First-principles data

the 180° domain wall on (100) in tetragonal PbTi0.583Zr0.417O3, one random arrangement of 180 sites / PBEsol on r2SCAN+rVV10 geometries (remark: not checked against measurements; the path didn't fully converge) / mean E$_b$ for domain wall motion by one step, wall kept flat: 43 mJ/m²
180° ferroelectric domain wall parallel to (010) in the polar orthorhombic (Pca2_1) phase of Hf$_{0.889}$La$_{0.056}$Ta$_{0.056}$O$_2$, same tetragonal pattern on both sides, polar layers in registry, one random alloy configuration, 216-site supercell / LDA on r2SCAN+rVV10 geometries (remark: not checked against measurements) / mean barrier for the wall to move one step, held flat (with oxygen staying in its cation tetrahedron): 85 mJ/m²